Calculated properties

Compound	System	Functional	Remark	Thermochemical onset at 0 K [eV]
gas-phase dissociative electron attachment e⁻ + AuMe(PMe3) → Au(PMe3)⁻ (as loosely held pieces) + CH3	-	PBE0-D3(BJ)//ωB97X-D3(BJ)	not checked against measurements	2.12
the gas-phase dissociative electron attachment e⁻ + AlHI2 → AlHI⁻ + I	-	ωB97M-V//ωB97X-D3(BJ)	not checked against measurements	1.51
the gas-phase ion-pair formation e⁻ + CoCl2(NH2) → CoCl2⁻ + NH2⁺ + e⁻	-	CCSD(T)//ωB97X-D3(BJ)	not checked against measurements	10.08
gas-phase dissociative electron attachment e⁻ + Si(nBu)F2 → Si(nBu)F + F⁻	-	B2GP-PLYP-D3(BJ)//ωB97X-D3(BJ)	not checked against measurements	1.87
dissociative electron capture by gaseous IrCl(CO)2 to give Ir(CO)2⁻ and atomic chlorine	-	B2GP-PLYP-D3(BJ)//ωB97X-D3(BJ)	not checked against measurements	1.61
gas-phase EI fragmentation Ti(NH3) + e⁻ → [NH3]⁺ + Ti + 2e⁻	-	PBE0-D3(BJ)//ωB97X-D3(BJ)	not checked against measurements; a ground state's spin is unsure	10.80
electron-impact fragmentation of GaH(PH3) gas into the anion GaH⁻ and the cation PH3⁺	-	r2SCAN-D4//ωB97X-D3(BJ)	not checked against measurements	9.69
the gas-phase dissociative electron attachment e⁻ + MoCl3(NEtMe) → MoCl3⁻ + NEtMe	-	ωB97M-V//ωB97X-D3(BJ)	not checked against measurements	0.28
gas-phase ion-pair formation e⁻ + ZnEt2(NCMe) → ZnEt(NCMe)⁺ + C2H5⁻ + e⁻	NCMe: acetonitrile	r2SCAN-D4//ωB97X-D3(BJ)	not checked against measurements	7.85
gas-phase dissociative ionization e⁻ + TeCl(OiPr) → TeCl + OiPr⁺ (rearranged) + 2 e⁻	-	ωB97M-V//ωB97X-D3(BJ)	not checked against measurements	7.81
the gas-phase dissociative electron attachment e⁻ + CoFCl2 → CoFCl⁻ + Cl	-	PBE0-D3(BJ)//ωB97X-D3(BJ)	not checked against measurements	-0.10
gas-phase dissociative electron attachment e⁻ + NiH(dmap) → NiH + dmap⁻	dmap: 1-dimethylamino-2-propoxo	ωB97M-V//ωB97X-D3(BJ)	not checked against measurements	1.81
the gas-phase dissociative ionization e⁻ + SbF → Sb + F⁺ + 2 e⁻	-	CCSD(T)//ωB97X-D3(BJ)	not checked against measurements	21.40
gas-phase dissociative ionization e⁻ + TaF5(NMe3) → TaF5 + NMe3⁺ + 2 e⁻	-	B2GP-PLYP-D3(BJ)//ωB97X-D3(BJ)	not checked against measurements	9.26
gas-phase NH3⁺ formation via e⁻ + BH2(NH3) → BH2 + NH3⁺ + 2e⁻	-	ωB97M-V//ωB97X-D3(BJ)	not checked against measurements	11.41
the gas-phase ion-pair formation e⁻ + TaCl4(dmp) → TaCl4⁻ + dmp⁺ (rearranged) + e⁻	dmp: 3-dimethylaminopropyl	B2GP-PLYP-D3(BJ)//ωB97X-D3(BJ)	not checked against measurements; a ground state's spin is unsure	6.62